Relaxed structures from a DFT study of the reaction Pt(CH2CHCH2)2* → Pt(CH2CHCH2)* + CH2CHCH2* on Si-terminated PtSi(011) (axes b < a < c) precovered with 3.8 CH2CHCH2 per nm²

They can include metastable forms and reference structures, such as a clean host or a free molecule. Learned potentials proposed many of the starting structures, and made any amorphous part.

A slab (C18H30Pt48Si48), relaxed in rev-vdW-DF2 with the first 48 atoms held:
144
Lattice="13.2958 0 0 -5.9615 11.8844 0 0 0 25" pbc="T T F"
Si 6.135 1.099 6
Si 12.101 1.52 6
Si 1.321 4.07 6
Si 7.286 4.491 6
Si -3.494 7.041 6
Si 2.472 7.462 6
Si 4.988 10.012 6
Si -2.342 10.433 6
Pt 3.877 0.831 6.859
Pt 8.06 2.352 6.859
Pt -0.938 3.802 6.859
Pt 3.245 5.323 6.859
Pt 7.544 6.773 6.859
Pt -1.569 8.294 6.859
Pt 2.729 9.744 6.859
Pt 6.912 11.265 6.859
Pt 10.164 0.376 7.21
Pt 1.167 1.826 7.21
Pt 5.35 3.347 7.21
Pt 9.648 4.797 7.21
Pt 0.535 6.318 7.21
Pt 4.834 7.768 7.21
Pt -4.279 9.289 7.21
Pt 0.019 10.739 7.21
Si 7.906 0.108 8.069
Si 10.422 2.658 8.069
Si 3.091 3.079 8.069
Si 5.607 5.629 8.069
Si -1.723 6.051 8.069
Si 0.793 8.601 8.069
Si 6.758 9.022 8.069
Si -4.021 11.572 8.069
Si 4.608 0.151 9.099
Si 7.124 2.701 9.099
Si -0.206 3.122 9.099
Si 2.31 5.672 9.099
Si 8.275 6.093 9.099
Si -2.505 8.643 9.099
Si 3.461 9.065 9.099
Si 5.977 11.615 9.099
Pt 0.567 0.984 9.958
Pt 4.866 2.433 9.958
Pt 9.049 3.955 9.958
Pt 0.051 5.405 9.958
Pt 4.234 6.926 9.958
Pt 8.533 8.376 9.958
Pt -0.58 9.897 9.958
Pt 3.719 11.347 9.958
Pt 6.939 0.482 10.266
Pt 11.171 1.959 10.277
Pt 2.133 3.444 10.259
Pt 6.365 4.928 10.263
Pt -2.688 6.426 10.265
Pt 1.544 7.902 10.27
Pt 5.797 9.384 10.254
Pt -3.263 10.871 10.262
Si 2.858 1.295 11.11
Si 8.932 1.645 11.095
Si -1.97 4.279 11.072
Si 4.132 4.601 11.1
Si 6.519 7.238 11.111
Si -0.696 7.591 11.093
Si 1.697 10.22 11.074
Si 7.797 10.541 11.094
Si -0.48 1.201 12.286
Si 5.508 1.651 12.289
Si 8.03 4.19 12.297
Si 0.666 4.61 12.293
Si 3.197 7.137 12.288
Si 9.178 7.592 12.282
Si -1.604 10.134 12.308
Si 4.337 10.556 12.299
Pt 1.503 2.408 12.997
Pt 10.023 5.395 13.036
Pt 5.179 8.348 13.008
Pt 0.386 11.331 13.045
Pt 10.48 0.964 13.103
Pt -1.298 3.371 13.147
Pt 5.703 3.948 13.097
Pt 0.86 6.906 13.079
Pt 2.384 9.313 13.148
Pt -3.932 9.892 13.09
Pt 3.575 0.432 13.222
Pt 7.817 1.896 13.18
Pt 2.995 4.847 13.171
Pt 7.248 6.367 13.211
Pt -1.806 7.838 13.183
Pt 6.66 10.791 13.158
Si 1.29 0.174 14.102
Si 9.729 3.174 14.144
Si -1.019 5.672 14.145
Si 4.961 6.109 14.109
Si 7.466 8.638 14.148
Si 0.113 9.106 14.133
Si 2.639 11.604 14.139
Si 3.778 2.703 14.15
H 8.305 4.333 15.71
H 0.463 4.535 15.692
C 9.214 3.738 15.913
C -0.482 5.068 15.899
C 0.965 0.287 15.99
C 4.669 6.346 15.988
C -0.184 9.386 16.002
C 2.958 11.214 15.995
H 3.7 6.866 16.083
H 7.328 11.678 16.15
H -1.231 4.304 16.171
H 9.994 4.44 16.25
H -2.113 8.322 16.198
H 2.473 10.251 16.213
H 10.904 0.235 16.302
H 0.086 2.273 16.297
H 5.469 7.028 16.32
H 0.211 10.38 16.261
C 4.387 11.181 16.41
H -4.208 11.548 16.44
H 8.372 0.116 16.541
C 0.972 1.67 16.523
H 0.464 8.622 16.472
C -1.582 9.233 16.498
H 3.816 4.418 16.621
C 4.697 5.06 16.733
H 7.991 2.163 16.822
C 8.945 2.692 16.933
C 5.001 10.094 16.89
C -0.301 6.038 17.012
H 4.468 9.148 17.007
C 1.981 2.224 17.211
H 1.807 5.883 17.203
H 6.051 10.108 17.186
C -2.212 10.113 17.282
H -1.207 6.512 17.405
H 2.883 1.656 17.456
C 5.723 4.621 17.471
H 1.921 3.25 17.578
H 6.63 5.218 17.605
C 0.881 6.341 17.561
H -3.224 9.924 17.644
H -1.732 11.043 17.601
C 9.763 2.372 17.942
H 5.691 3.653 17.972
H 10.717 2.887 18.089
H 0.963 7.044 18.392
H 9.514 1.587 18.656
